Computed values

trigonal LiInP$_2$Se$_6$ [P$\bar{3}$1c] / HSEsol / calculated E$_{gap}$: 1.97 eV